First-principles data

| formula | symmetry | case | method | remark | result |
|---|---|---|---|---|---|
| gas-phase conversion of HfCl₄ to Hf(SiH₃)Cl₃ via silylation by Si₂H₆ with release of SiH₃Cl | - | - | transition-state theory with Eckart tunneling on CCSD(T)//ωB97X-D3(BJ) | not checked against measurements; its basis overbinds saddles with such heavy atoms, so the barrier is probably too low | log10 of the rate constant in cm³ molecule⁻¹ s⁻¹ (100 °C, high-pressure limit) -37.2; log10 of the rate constant in cm³ molecule⁻¹ s⁻¹ (200 °C, high-pressure limit) -32.3; log10 of the rate constant in cm³ molecule⁻¹ s⁻¹ (300 °C, high-pressure limit) -29.1; log10 of the rate constant in cm³ molecule⁻¹ s⁻¹ (400 °C, high-pressure limit) -26.8 |
| aqueous conversion of [CdF(H2O)5]⁺ (octahedral, singlet) to [CdF(H2O)6]⁺ (pentagonal bipyramidal, singlet) | - | water in the balanced reaction taken as liquid | ωB97M-V/SMD//B3LYP-D4 with no outer waters | not checked against measurements | standard Gibbs energy change at 25 °C 19.5 kJ/mol |
| AlH₂(CH₃)* → AlH₂* + CH₃* step on the Al-terminated (110) facet of γ-TiAl | - | - | RPBE//rev-vdW-DF2 | - | activation barrier from the adsorbed reactant 0.90 eV; energy of the transition state relative to the gas-phase reactant -0.60 eV |
| hydrolysis of the Si–N bond in the silicon nitride cluster model Si(OH)₃-NH₂ by water in aqueous solution | - | neat H₂O, associative path, 3 added explicit H₂O | ωB97M-V/SMD//B3LYP-D4 | this method missed its lab check; the change with temperature is unreliable; ωB97M-V's Si-N barriers are far below those from measured etch rates | Gibbs energy barrier at 80 °C (largest rise from the reactants or any minimum reached first) 63.5 kJ/mol; log10 of the Eyring rate per bond in s⁻¹ (80 °C, in pure water) 3.5; Gibbs energy barrier at 160 °C (largest rise from the reactants or any minimum reached first) 77.8 kJ/mol; log10 of the Eyring rate per bond in s⁻¹ (160 °C, in pure water) 3.6 |
| bare Ir(111) slab | - | surface Ir atom (bonded to 9 Ir, and to Cl of the adsorbate; level with the adsorbate-free surface's top heavy atom; one of 6 alike) beside reacted Cl2 (split into 2 × Cl (on Ir)), surface coverage 0.98 nm⁻² | r2SCAN on r2SCAN+rVV10 geometries | other products may be lower | Bader charge of Ir (ground state) 0.04 e; Bader charge of Ir (with the core hole, counting its charge) -0.11 e; range of the initial-state Ir 4f7/2 shifts over the like atoms (highest less lowest) 0.09 eV |
| W(110) (clean surface) | - | reaction Mo(NMe2)4 → C8H23MoN4* + H* (by C-H scission; Mo(NMe2)4 = tetrakis(dimethylamido)molybdenum) at a full inhibitor layer of butanethiol (bound by BuSH → C4H9* + S* + ½ H2; 2.7 per nm²), surface cell area 1.48 nm², p = 10 Pa | transition-state theory on rev-vdW-DF2//r2SCAN+rVV10 | not checked against measurements; assumes that the H is carried off; with estimated vibrations | log10 of the net rate per site in s⁻¹, ignoring competing reactions (150 °C) -10.9; log10 of the net rate per site in s⁻¹, ignoring competing reactions (250 °C) -10.0; log10 of the net rate per site in s⁻¹, ignoring competing reactions (350 °C) -9.4 |
| H on O's site in a stack of monoclinic HfO₂(001) between TiN(111) electrodes | - | d = 2.0 Å from the electrode's outermost plane, interface 1, 2 Hf + 1 Ti coordination, 6.3×10¹³ cm^-2 | r2SCAN | one site in one model; not checked against measurements | formation energy at the electrode's Fermi level (against H2 molecules and O2 molecules) 5.03 eV |
| adsorbate-free Mo(110) surface | - | ordered monolayer of the alcohol C12H26O (R-OH → RO* + ½ H2, R = dodecyl), coverage 4.77 molecules nm⁻², 1 per surface cell | BEEF-vdW on rev-vdW-DF2 geometries | not checked against measurements | reaction energy per molecule (from the uncoated surface and the gas, negative if favourable) -2.09 eV; work function of the uncoated surface 4.79 eV |
| mono-H-terminated Si(100)-(2×1) (one H bonded to each dimer atom) | - | etch step (*Si)2(*SiH)Si(OH) + H2O(g) + NH3(g) → (*Si)2Si(OH)2 + *SiH2 + NH3(g) (H2O breaking the Si-Si dimer bond, with NH3 as the proton's relay), in-plane supercell area: 1.18 nm2 | rev-vdW-DF2//r2SCAN+rVV10 | not checked against measurements | co-adsorption energy of both molecules before reaction (negative if bound) -0.90 eV; reaction energy (from the separated reactants to the separated products) -0.99 eV; reaction energy (from the separated reactants to the adsorbed products, before desorption) -1.56 eV; desorption energy of the gaseous product 0.57 eV |
| Al_Rh at the Σ3 (112)[11̄0] STGB in CsCl-type RhAl | - | antisite areal density 1/0.87 nm⁻² | RPBE | not checked against measurements | segregation energy from a substitutional site in bulk RhAl (negative if bound) (most stable site) -1.19 eV |
| MoZrGe | Pnma, #62 | r²SCAN meta-GGA geometry, axes labelled c, a, b from longest to shortest | r2SCAN + spin-orbit coupling + Boltzmann transport with a constant mean free path | not checked against measurements | transverse orbital magnetoresistance Δρ/ρ (averaged over three axes, with field times mean free path at 100 T nm) 4.0 %; transverse orbital magnetoresistance Δρ/ρ (averaged over three axes, with field times mean free path at 1000 T nm) 90 %; longitudinal orbital magnetoresistance Δρ/ρ (averaged over three axes, with field times mean free path at 100 T nm) 1.1 %; longitudinal orbital magnetoresistance Δρ/ρ (averaged over three axes, with field times mean free path at 1000 T nm) 20 % |
| PZT 50/50 | R3m, #160 | P at an interstitial site | r2SCAN with HSE06 band edges | a lower state may be missing | zero phonon line (electron capture at charge +4) 2.28 eV; relaxation energy (electron capture at charge +4) 1.47 eV; emission width at 300 K (electron capture at charge +4) 0.70 eV |